Computed values

We ran r2SCAN+rVV10 on orthorhombic BrClCr in Pmn21, orthorhombic and found that its maximum local magnetic moment is 3.41 μ_B, its magnetisation μ_0M is 0.00 T and its energy of the lowest non-ferromagnetic order relative to the ferromagnetic state is -1.6 meV per magnetic atom. When monoclinic CoNi5V in Cm, monoclinic is calculated with DFT-r2SCAN (remark: the magnetic order is undecided), the maximum local magnetic moment is 1.70 μ_B, the magnetisation μ_0M is 0.52 T, the magnitude of the spin polarization at the Fermi level is 28 % and the energy of the lowest non-ferromagnetic order relative to the ferromagnetic state is 3.4 meV per magnetic atom.